| Crystal | Space group | Case | Functional | Vacuum work function [eV] |
|---|---|---|---|---|
| Mg2Pd3Zn | P4/mmm | (110) surface, 8.4 Å film | r²SCAN | 4.12 |
| Mo2Ta2W3 | - | (10-11)-oriented film, thickness ≈ 11 Å, indices referred to the ordered cell, Ti substituted for the outermost Ta | r²SCAN | 3.74 |